Calculated properties

Task: estimate the WC result for the (11-20) surface of MgLaAg$_2$ in P6$_3$/mmc, no. 194 (t$_{film}$ = 9.6 Å) (remark: doubtful: it includes the strain energy of another functional's geometry).
Answer: surface energy γ 1.09 J m⁻²

Task: estimate the mBEEF result for the (001) surface of Rb$_2$AgPS$_4$ in P-1, no. 2 (t$_{film}$ = 10.1 Å) (remark: doubtful: it includes the strain energy of another functional's geometry).
Answer: surface energy γ 0.18 J m⁻²

Task: estimate the r2SCAN meta-GGA result for the (101) surface of Hf$_5$Fe$_4$Zn in P4/mmm, no. 123 (t$_{film}$ = 12.2 Å).
Answer: surface energy γ 2.80 J m⁻²

Q: What does r2SCAN+rVV10 give for the (001) surface of MnCu$_2$Zn$_6$ in C2/m, no. 12 (t$_{film}$ = 11.3 Å) (remark: not the ground state; doubtful: it includes the strain energy of another functional's geometry)?
A: The surface energy γ is 1.53 J m⁻².

Q: What does r2SCAN meta-GGA give for the (10-11) surface of HfNiSi in R-3m, no. 166 (t$_{film}$ = 7.0 Å)?
A: The surface energy γ is 2.11 J m⁻².

Q: What does r2SCAN meta-GGA give for the (100) surface of TiPtSi$_2$ in Pmn2$_1$, no. 31 (t$_{film}$ = 4.0 Å) (remark: doubtful: the reference from which the result counts may be unsound)?
A: The surface energy γ is 1.22 J m⁻².

Q: What does HSE06 hybrid DFT give for the (110) surface of La$_5$PSe$_4$ in I4/mmm, no. 139 (t$_{film}$ = 9.0 Å) (remark: doubtful: it includes the strain energy of another functional's geometry)?
A: The surface energy γ is 0.51 J m⁻².

Q: What does WC give for the (110) surface of In$_3$Te in Pnma, no. 62 (t$_{film}$ = 8.8 Å) (remark: doubtful: it includes the strain energy of another functional's geometry)?
A: The surface energy γ is 0.33 J m⁻².

Q: What does MACE-MPA-0 (machine-learned potential) give for the (110) surface of Ba2Ir3O8 in C2/m (11.1 Å film)?
A: The surface energy γ is 0.74 J m⁻².

Task: estimate the MACE-MPA-0 (machine-learned potential) result for the (001) surface of naquite (FeSi) (t$_{film}$ = 4.4 Å).
Answer: surface energy γ 2.07 J m⁻²

Q: What does HSE06 hybrid DFT give for the (100) surface of GaTaO$_4$ in C2/m, no. 12 (t$_{film}$ = 18.0 Å)?
A: The surface energy γ is 1.82 J m⁻².

Task: estimate the HSE06 hybrid DFT result for the (100) surface of Ruddlesden–Popper NaPrTiO$_4$ (t$_{film}$ = 3.7 Å) (remark: doubtful: it includes the strain energy of another functional's geometry).
Answer: surface energy γ 0.32 J m⁻²

Q: What does vdW-DF2 give for the (11-20) surface of Ti$_3$NiS$_6$ in R-3, no. 148 (t$_{film}$ = 5.8 Å) (remark: doubtful: it includes the strain energy of another functional's geometry)?
A: The surface energy γ is 0.48 J m⁻².

Task: estimate the HSE06 hybrid DFT result for the (010) surface of In2Al3P4Sb in Cm (6.1 Å film).
Answer: surface energy γ 0.77 J m⁻²

Q: What does r2SCAN+SOC give for the (10-10) surface of Sr2Au3Al6 in P-62m (6.9 Å film) (remark: doubtful: it includes the strain energy of another functional's geometry)?
A: The surface energy γ is 1.03 J m⁻².

Q: What does BEEF-vdW give for the (001) surface of YAlO3 in Pnma (7.7 Å film) (remark: doubtful: it includes the strain energy of another functional's geometry)?
A: The surface energy γ is 1.46 J m⁻².